Simulation summary

r2SCAN predicts that Ba2ThSnO6 in R-3, #148 has a density-of-states mass of the electrons of 0.56 mₑ, an electron mass in the lightest direction of 0.58 mₑ, an electron mass in the heaviest direction of 0.58 mₑ, an electrons' distance to the next band at their edge of 0.48 eV, a density-of-states mass of the holes of 8.28 mₑ and a hole mass in the lightest direction of 1.50 mₑ.
r²SCAN+rVV10 predicts that β-copper(I) iodide in P-3m1, #164 has a density-of-states mass of the electrons of 0.25 mₑ, an electron mass in the lightest direction of 0.18 mₑ, an electron mass in the heaviest direction of 0.31 mₑ, an electrons' distance to the next band at their edge of 1.42 eV, a density-of-states mass of the holes of 3.87 mₑ and a hole mass in the lightest direction of 1.99 mₑ. In the lab, CuI (F-43m) shows a hole mass of 1.4 m_e (from emission band temperature shift, exciton-electron collision emission). In the lab, CuI (γ, zincblende, F-43m) shows an electron mass of 0.3 m_e.
r²SCAN+rVV10 predicts that MgMn2As2 in P-3m1, #164 has a density-of-states mass of the electrons of 4.07 mₑ, an electron mass in the lightest direction of 1.16 mₑ, an electron mass in the heaviest direction of 1.29 mₑ, an electrons' distance to the next band at their edge of 0.65 eV, a density-of-states mass of the holes of 1.39 mₑ and a hole mass in the lightest direction of 0.30 mₑ.
r2SCAN predicts that CaFeZnAs2 in P21/c, #14 has a density-of-states mass of the electrons of 2.07 mₑ, an electron mass in the lightest direction of 0.73 mₑ, an electron mass in the heaviest direction of 2.14 mₑ, an electrons' distance to the next band at their edge of 0.40 eV, a density-of-states mass of the holes of 4.80 mₑ and a hole mass in the lightest direction of 1.51 mₑ.
r2SCAN gives Tl2ZrSnS4 in C2/c, #15 a density-of-states mass of the electrons of 0.37 mₑ, an electron mass in the lightest direction of 0.23 mₑ, an electron mass in the heaviest direction of 0.52 mₑ, an electrons' distance to the next band at their edge of 0.62 eV, a density-of-states mass of the holes of 2.46 mₑ and a hole mass in the lightest direction of 0.42 mₑ.
r²SCAN+rVV10 predicts that Zr2CoIrBi2 in P-4m2, #115 has a density-of-states mass of the electrons of 1.52 mₑ, an electron mass in the lightest direction of 0.95 mₑ, an electron mass in the heaviest direction of 1.79 mₑ, an electrons' distance to the next band at their edge of 0.78 eV, a density-of-states mass of the holes of 1.71 mₑ and a hole mass in the lightest direction of 0.68 mₑ.
r²SCAN+D4 predicts that WS2 in P-6m2 has a density-of-states mass of the electrons of 3.27 mₑ, an electrons' least distance to the next band, among the states near their edge of 0.75 eV, an electron mass in the lightest direction of 0.46 mₑ, an electron mass in the heaviest direction of 1.22 mₑ, an electrons' distance to the next band at their edge of 0.96 eV and a density-of-states mass of the holes of 0.91 mₑ.
r2SCAN predicts that LiBeSb in P63mc has a density-of-states mass of the electrons of 1.41 mₑ, an electron mass in the lightest direction of 0.26 mₑ, an electron mass in the heaviest direction of 1.43 mₑ, an electrons' distance to the next band at their edge of 1.01 eV, a density-of-states mass of the holes of 0.35 mₑ and a hole mass in the lightest direction of 0.11 mₑ.